DFT results

Q: What does OFR2 give for orthorhombic MgCdZr6 [No. 65]?
A: The volume is 21.8 Å³ per atom.

Q: What does DFT-r2SCAN give for V4Fe5Al [P4/mmm] (remark: doubtful)?
A: The volume is 12.0 Å³ per atom.

Q: What does PET-OMat-S (machine-learned potential) give for CuAuAgIn2 [P3m1]?
A: The volume is 20.2 Å³ per atom.

Task: estimate the DFT-PBEsol result for tetragonal Hf5CoZn4 [No. 123].
Answer: volume 16.8 Å³ per atom